DFT results

Compound	Method	Remark	Δ_rE for separately adsorbed species [eV]
the reaction SiI2OCH(CH2N(CH3)2)(CH3)* → SiIOCH(CH2N(CH3)2)(CH3)* + I* on Ni-terminated δ-Ni2Si(100) (axes b < a < c)	r²SCAN+rVV10//rev-vdW-DF2	not checked against measurements	-0.48